DFT results

HSE06 on r2SCAN geometries predicts that a Zn atom (bonded to 4 O; 3.82 Å from the defect) at an O vacancy (charge 0; the missing O was bonded to 1 In, 1 Ga and 2 Zn; nearest metals Ga at 1.5 Å, Zn at 1.7 Å, In at 2.3 Å, Zn at 2.6 Å and Zn at 3.3 Å) in InGaZnO4 in the amorphous phase (remark: such values missed their lab check; a learned potential made the glass) has a nuclear quadrupole coupling constant C_Q of ⁶⁷Zn of 23.0 MHz.
LAK on r2SCAN geometries gives a Zn atom (bonded to 4 O; 3.31 Å from the defect) at interstitial H (charge -1; as H on metal; nearest metals Zn at 1.7 Å, Zn at 1.7 Å, Zn at 1.8 Å, In at 2.9 Å and Zn at 3.3 Å) in a-InGaZnO (In:Ga:Zn = 5:1:6) (remark: such values missed their lab check; a learned potential made the glass; usually not the lowest form at this charge; includes a lasting rearrangement of the glass) a nuclear quadrupole coupling constant C_Q of ⁶⁷Zn of 18.7 MHz.
r2SCAN predicts that a Zn atom (bonded to 5 O; 3.81 Å from the defect) at interstitial H (charge +1; as a hydroxyl; nearest metals Zn at 2.5 Å, Zn at 2.5 Å, Zn at 2.6 Å, Zn at 2.7 Å and Ga at 3.2 Å) in a-InGaZnO (In:Ga:Zn = 1:1:4) (remark: such values missed their lab check; a learned potential made the glass) has a nuclear quadrupole coupling constant C_Q of ⁶⁷Zn of 18.0 MHz and a ηQ of 0.33.
LAK on r2SCAN geometries gives a Zn atom (bonded to 4 O; 3.90 Å from the defect) at an O vacancy holding one H (charge +1; as H on metal; the missing O was bonded to 2 In and 2 Zn; nearest metals Zn at 1.9 Å, In at 2.1 Å, In at 2.5 Å, Zn at 3.0 Å and Ga at 3.4 Å) in a-InGaZnO (In:Ga:Zn = 1:1:2) (remark: such values missed their lab check; a learned potential made the glass) a nuclear quadrupole coupling constant C_Q of ⁶⁷Zn of -5.7 MHz.
LAK on r2SCAN geometries gives a Zn atom (bonded to 4 O; 2.52 Å from the defect) at interstitial H (charge -1; as a hydroxyl; nearest metals Zn at 2.5 Å, In at 2.6 Å, In at 2.7 Å, Zn at 2.8 Å and In at 2.8 Å) in amorphous indium zinc oxide with an atomic In:Zn ratio of 1:1 (remark: such values missed their lab check; a learned potential made the glass; it may ionize in a larger cell; metals trap two of the electrons, and in HSE06 such forms are almost never as stable as charge +1; includes a lasting rearrangement of the glass) a nuclear quadrupole coupling constant C_Q of ⁶⁷Zn of -22.5 MHz.
LAK on r2SCAN geometries gives a Zn atom (bonded to 4 O; 2.76 Å from the defect) (the higher in coupling of 2 such) at an O vacancy holding two H (charge +2; as one H on metal and a hydroxyl; the missing O was bonded to 2 In and 2 Zn; nearest metals In at 2.0 Å, Zn at 2.1 Å, In at 2.7 Å, Zn at 3.3 Å and Zn at 3.4 Å) in amorphous indium zinc oxide with an atomic In:Zn ratio of 2:1 (remark: such values missed their lab check; a learned potential made the glass) a nuclear quadrupole coupling constant C_Q of ⁶⁷Zn of 21.9 MHz.
LAK on r2SCAN geometries gives a Zn atom (bonded to 5 O; 2.36 Å from the defect) at interstitial H (charge -1; as a hydroxyl; nearest metals Zn at 2.4 Å, Zn at 2.5 Å, Zn at 2.8 Å, In at 2.9 Å and Ga at 2.9 Å) in a-InGaZnO (In:Ga:Zn = 1:3:2) (remark: such values missed their lab check; a learned potential made the glass; metals trap two of the electrons, and in HSE06 such forms are almost never as stable as charge +1) a nuclear quadrupole coupling constant C_Q of ⁶⁷Zn of -21.7 MHz.
LAK on r2SCAN geometries predicts that a Zn atom (bonded to 4 O; 3.37 Å from the defect) at an O vacancy holding one H (charge -1; as H on metal; the missing O was bonded to 1 In and 3 Zn; nearest metals In at 1.4 Å, Zn at 1.8 Å, Zn at 2.1 Å, Zn at 2.7 Å and Zn at 3.3 Å) in amorphous indium zinc oxide with an atomic In:Zn ratio of 1:3 (remark: such values missed their lab check; a learned potential made the glass; it may ionize in a larger cell; metals trap two of the electrons, and in HSE06 such forms are almost never as stable as charge +1) has a nuclear quadrupole coupling constant C_Q of ⁶⁷Zn of 19.4 MHz.